| crystal | symmetry | case | functional | remark | result |
|---|---|---|---|---|---|
| native oxide of molybdenum, modeled as amorphous MoO₃ with 4.1 OH per nm² | - | H2 adsorbed on a full inhibitor layer of (dimethylamino)trimethylsilane (bound by SiMe3(NMe2) + H* → SiC3H9* + C2H7N; 2.7 per nm²), 1.46 nm² of surface per supercell | r2SCAN+rVV10 | one patch of a glass that a learned potential made | closest approach of the molecule's H to any surface O atom 2.56 angstrom; net Bader charge on the adsorbed molecule 0.00 e |
| stack of α-In2Se3-type In2S3 (fourfold side down), α-In2Se3-type In2S3 (fourfold side up) and α-In2Se3-type In2S3 (fourfold side up) (bottom to top) in AbBcA BaCcB CbAaC stacking | - | stacking written from the bottom layer up, anion sites capitalized | rev-vdW-DF2 | not checked against measurements; rough, as the gap is nearly or fully closed | per-interface interlayer cohesive energy 16.52 meV/Å^2; Δφ (electrostatic potential in vacuum, above minus below) 1022.3 mV; vertical electric polarisation P_2D (upwards taken as positive) 9.052 pC/m |
| O_3≡Si• defect near the SiO₂/Si(001) interface (model 2) | - | 2.6 Å into the amorphous SiO2 from interface 1, total charge 0, reaction: Si-H + HCl → Si-Cl + H2 | r2SCAN+rVV10 | one path at one site in one model; not checked against measurements | activation energy of the forward reaction 1.95 eV; Ea,rev 2.37 eV; energy of the final state relative to the initial state -0.42 eV |
| slab model of the tetragonal ZrO₂ (110) surface (P42/nmc, free-standing, 6 cation layers) | - | indexed using lattice parameters 3.6, 3.6 and 5.2 Å, applied biaxial strain of -3%, nothing adsorbed | HSE06 on r2SCAN+rVV10 geometries | not checked against measurements | E_bulk(parent crystal, same strain) − E_bulk(monoclinic P21/c, unstrained) 173.6 meV per cation |
| ZrCl₃ + SiH₃ dissociation channel of the isolated Zr(SiH₃)Cl₃ molecule | - | - | CCSD(T)//ωB97X-D3(BJ) | not checked against measurements | bond strength (BDE, 0 K) 2.36 eV |
| reaction SiCl* → Cl* + Si* on Si-terminated MnP-type RhSi(011) (axes b < a < c) | - | - | RPBE//rev-vdW-DF2 | not checked against measurements | reaction energy at infinite separation of the adsorbed species -0.28 eV |
| amorphous mixed oxide of indium, gallium and zinc in the atomic proportions 1:3:2 | - | O atom (bonded to 2 Ga and 1 Zn; 3.74 Å from the defect) at an O vacancy (charge +2; the missing O was bonded to 1 Ga and 2 Zn; nearest metals Zn at 2.4 Å, Zn at 2.6 Å, Ga at 2.8 Å, Ga at 3.4 Å and Ga at 3.4 Å) | r2SCAN meta-GGA | not checked against measurements; a learned potential made the glass; without the cell's charged background, about 0.2 eV higher per unit of positive charge; with the core hole its sign may differ | initial-state O 1s binding energy relative to the average for oxygen in the defect-free film 0.35 eV; change in the atom's initial-state O 1s binding energy on introducing the defect 0.08 eV |
| step in which adsorbed Rh(CH₂CHCH₂)(CO)₂ and adsorbed O react to give adsorbed Rh(CH₂CHCH)(CO)₂ and adsorbed OH on Rh(111) | - | - | harmonic transition-state theory on RPBE//rev-vdW-DF2 | - | log10 of the forward rate constant in site⁻¹ s⁻¹ at 200 °C and unit coverages -4.4; log10 of the forward rate constant in site⁻¹ s⁻¹ at 300 °C and unit coverages -1.5; log10 of the forward rate constant in site⁻¹ s⁻¹ at 400 °C and unit coverages 0.6; log10 kb (s⁻¹ per site, unit coverages) at 300 °C 3.2 |
| Br-transfer step from adsorbed MoOBr₄ to the Mo(321) surface, MoOBr₄* → MoOBr₃* + Br* | - | - | harmonic transition-state theory on rev-vdW-DF2 | this method missed its lab check on barriers | lg(k_fwd/s⁻¹) at 200 °C 12.0; lg(k_fwd/s⁻¹) at 300 °C 12.0; lg(k_fwd/s⁻¹) at 400 °C 12.0; log10 kb (s⁻¹ per site, unit coverages) at 300 °C -9.3; log10 of the reactive uptake coefficient per gas-surface collision at T = 300 °C 0.0 |
| Si | Fd-3m | ordered alloy with Sn on 1 of 16 Si sites, neutral Si15Sn cell of symmetry F-43m, in shear on (111) along [11-2], other stresses relaxed | r2SCAN meta-GGA | - | relative volume change at 40.2% shear strain -6.2 %; relative volume change at 42% shear strain -6.9 % |
| a-Ga-Zn-O (cation ratio Ga:Zn = 1:1) | - | O atom (bonded to 3 Ga; to 4 Ga without the defect; 3.62 Å from the defect) at interstitial H (charge -1; as a hydroxyl; nearest metals Ga at 2.3 Å, Zn at 2.5 Å, Zn at 2.8 Å, Zn at 2.9 Å and Zn at 3.0 Å) | r2SCAN meta-GGA | such values missed their lab check; a learned potential made the glass; metals trap two of the electrons, and in HSE06 such forms are almost never as stable as charge +1; includes a lasting rearrangement of the glass | ¹⁷O quadrupole coupling C_Q (eQV_zz/h) 3.90 MHz; η (EFG) 0.89 |
| gas-phase ion-pair formation e⁻ + GeMe(NH2)2 → GeMe(NH2)⁺ + NH2⁻ + e⁻ | - | - | r2SCAN-D4//ωB97X-D3(BJ) | not checked against measurements | thermodynamic threshold (T = 0 K) 9.42 eV |
| amorphous In-Ga oxide (In:Ga = 1:1) | - | In atom (bonded to 6 O at 2.10 to 2.55 Å), defect-free, quenched sample 1 | HSE06 on r2SCAN geometries | such values missed their lab check, which had only other elements; a learned potential made the glass | ¹¹⁵In NQCC (C_Q) 251 MHz |
| rutile SnO2 | P42/mnm | Nb on Sn's site, charge +1, no free-carrier scattering, 1e20 defects/cm³ | r2SCAN + T-matrix and Boltzmann transport | this method missed its lab check on dopants that give free carriers; the change in the bonds probably reaches beyond the atoms calculated | mean inverse phonon lifetime at 1.5 THz from the defect mass difference alone 0.039 ns⁻¹; mean inverse phonon lifetime at 2 THz from the defect mass difference alone 0.14 ns⁻¹; mean inverse phonon lifetime at 3 THz from the defect mass difference alone 1.1 ns⁻¹; mean inverse phonon lifetime at 4 THz from the defect mass difference alone 6.9 ns⁻¹; mean inverse phonon lifetime at 6 THz from the defect mass difference alone 9.6 ns⁻¹; mean inverse phonon lifetime at 8 THz from the defect mass difference alone 5.9 ns⁻¹ |
| the aqueous cleavage of the Si-Sn bond of SiF3-SnH3 (a cluster model of SiGeSn) by HF2⁻ | - | 3 further explicit waters, etchant at 1 mol/L, associative path | r2SCAN-D4/SMD//B3LYP-D4 | this method missed its lab check; rough, as its top isn't a saddle | largest free energy barrier at 25 °C measured from the reactants or any preceding minimum 23.2 kJ mol⁻¹; log10 of the per-bond transition state theory rate in s⁻¹ at 25 °C in 1 M etchant 8.7 |
| the gas-phase reaction InCl3 + NH3 → InCl2(NH2) + HCl | - | - | r2SCAN-D4//PBE0-D3(BJ) | not checked against measurements | enthalpy of reaction at 298 K 89.0 kJ mol⁻¹ |
| gas-phase reaction SiH3Br → SiH2Br + H | - | - | r2SCAN+rVV10//PBE0-D3(BJ) | not checked against measurements | enthalpy of reaction at 298 K 360.7 kJ mol⁻¹ |
| one H2O molecule on free-standing monolayer 1H-MoS2 with one Mo vacancy | - | in its physisorption well | r2SCAN+rVV10 | - | COM distance from the sheet midplane 4.44 angstrom; in-plane c.m. offset from the middle of the defect 1.75 angstrom; angle between the line from the molecule's O to the mean of its H and the normal that points away from the sheet 143 degrees; molecular Bader charge -0.02 e; d_min(H_mol–S_sheet) 2.61 angstrom; longest O-H bond length in the molecule 0.967 Å |
| one titanium atom on an unsupported 1T-ZrS₂ monolayer with two sulfur vacancies, one on each side, at the closest possible distance | - | at the top of the penetration barrier | r2SCAN+rVV10 | - | absolute out-of-plane displacement from the sheet mid-plane 0.11 angstrom; Bader partial charge of titanium 1.07 e; minimum Ti–S separation 2.39 angstrom; minimum Ti–Zr separation 2.97 angstrom; energy required to deform the sheet 1.56 eV |
| gaseous RhHCl3I | - | - | ωB97M-V//ωB97X-D3(BJ) | a species has a lower, rearranged form | ground-state spin multiplicity 3 |
| CaF₂ | Fm3̄m | titanium interstitial defect, optimal growth conditions for doping, Ti at 0 eV on a chemical-potential scale where the pure element is 0 | r2SCAN with HSE06 band edges | a lower state may be missing; an unsure finite-size correction; not checked against measurements | defect formation energy of the +2 charge state for EF at the valence band edge -9.65 eV; energy of defect formation with the Fermi level at the gap centre -0.20 eV |
| V_O defect in the interface region of a-Al₂O₃ on a-In₃GaZn₂O₈ | - | 2.6 Å into the amorphous In3GaZn2O8 from interface 1, total charge 0, reaction: the O vacancy + H2 → 2 H on its cations | HISS | one path at one site in one model; the reactants have a lower arrangement; not checked against measurements | activation energy of the forward reaction 0.18 eV; energy of the final state relative to the initial state -0.99 eV |
| a-In-Zn-O (cation ratio In:Zn = 5:1) | - | In atom (neighbours O at 2.08, 2.10, 2.17, 2.21 and 2.22 Å; nearest metal Zn at 2.92 Å; 1.98 Å from the defect) at an O vacancy (charge +1; the missing O was bonded to 3 In; nearest metals In at 2.0 Å, In at 2.0 Å, In at 2.3 Å, Zn at 3.4 Å and Zn at 3.5 Å) | r2SCAN meta-GGA | a learned potential made the glass; it may ionize in a larger cell; this form is never the stable one in HSE06 | local s spin magnetization inside the PAW sphere 0.008 electrons; p contribution to the atom's net spin in its projector augmented-wave (PAW) sphere 0.005 electrons; d spin density integrated over the atom's PAW sphere 0.004 electrons |
| aqueous-phase [Mn(NO₃)(OH)(H₂O)₄] | - | octahedral, sextet, ligand bound by 1 O; ligand, in any protonation state: nitrate | B3LYP-D4/C-PCM with 12 explicit outer waters | - | average Mn–O bond distance to the ligand 2.362 angstrom; mean bond length ⟨Mn–OH⟩ 2.085 angstrom; ⟨r(Mn–OH2)⟩ 2.244 angstrom; number of solute–H···OH₂ hydrogen bonds to the outer waters 7; number of H-bonds accepted from outer-shell waters 8 |
| melt-quenched amorphous InGaZnO₄ (quench rate 270 K/ps) | - | O atom (bonded to 2 In, 1 Ga and 1 Zn; 3.60 Å from the defect) at interstitial H (charge -1; as a hydroxyl; nearest metals Zn at 2.4 Å, Zn at 2.4 Å, In at 2.5 Å, Ga at 2.6 Å and In at 2.6 Å) | r2SCAN meta-GGA | not checked against measurements; a learned potential made the glass; metals trap two of the electrons, and in HSE06 such forms are almost never as stable as charge +1; without the cell's charged background, about 0.2 eV higher per unit of positive charge; with the core hole its sign may differ | initial-state O 1s binding energy relative to the average for oxygen in the defect-free film 0.53 eV; change in the atom's initial-state O 1s binding energy on introducing the defect -0.08 eV |
| AlCo | Pm3̄m | freestanding 0.85-nm-diameter nanowire oriented along the [110] direction, modeled as a periodic Al₁₀Co₁₀ cell of 20 atoms | r2SCAN on rescaled PBEsol geometries | - | density of states at the Fermi level 0.243 states/(eV atom) |
| NH-decorated oxygen vacancy close to the a-SiO₂/a-InGaZnO₄ interface in model 2 | - | 5.7 Å into the a-SiO₂ from interface 2 | HSE06 hybrid DFT | one site in one model; shallow levels aren't counted | charge state stable throughout the band gap of amorphous InGaZnO₄ 0.00 e |
| pseudomorphic Pd/Cu(111) | - | - | RPBE | the same calculation in r2SCAN+rVV10 missed its lab check on wetting; this method wrongly makes the bulk metal magnetic | differential formation energy per atom of monolayer 1, unstrained bulk metal reference (wetting if negative) -0.10 eV; energy change per atom on transferring metal from its unstrained bulk to monolayer 2 0.30 eV; energy change per atom on transferring metal from its unstrained bulk to monolayer 3 0.18 eV; Δγ for the first monolayer, bulk-metal reference -0.27 J m⁻² |
| the 180° domain wall on (10-10) in wurtzite Al0.667Zn0.167Hf0.167N | - | the zigzag inversion boundary IDB*, one random arrangement of 216 sites | r2SCAN on r2SCAN+rVV10 geometries | not checked against measurements | domain-wall energy 184 mJ/m²; mean energy barrier for one-step propagation of a planar domain wall 328 mJ/m² |
| amorphous In-Ga-Zn oxide (In:Ga:Zn = 10:1:1) | - | O atom (bonded to 3 In; 3.07 Å from the defect) at an O vacancy (charge 0; the missing O was bonded to 2 In and 1 Ga; nearest metals Ga at 1.8 Å, In at 2.1 Å, In at 2.6 Å, In at 3.1 Å and In at 3.2 Å) | r2SCAN meta-GGA | not checked against measurements; a learned potential made the glass; it may ionize in a larger cell; with the core hole its sign may differ | initial-state O 1s binding energy relative to the average for oxygen in the defect-free film 0.21 eV; change in the atom's initial-state O 1s binding energy on introducing the defect 0.19 eV |
| amorphous mixed oxide of indium, gallium and zinc in the atomic proportions 2:3:1 | - | O atom (bonded to 3 Ga; 2.86 Å from the defect) at interstitial H (charge -1; as a hydroxyl; nearest metals Zn at 2.5 Å, Ga at 2.6 Å, In at 2.8 Å, In at 2.9 Å and In at 3.0 Å) | r2SCAN meta-GGA | not checked against measurements; a learned potential made the glass; metals trap two of the electrons, and in HSE06 such forms are almost never as stable as charge +1; includes a lasting rearrangement of the glass; without the cell's charged background, about 0.2 eV higher per unit of positive charge; with the core hole its sign may differ | initial-state O 1s binding energy relative to the average for oxygen in the defect-free film -0.11 eV; change in the atom's initial-state O 1s binding energy on introducing the defect 0.17 eV |
| β-Ni3Sb | Fm-3m | r2SCAN structure | DFT (PBEsol) | the lattice has imaginary phonons at 295 K in one or more functionals | average carrier speed at the Fermi level 5.54 ×10⁵ m/s |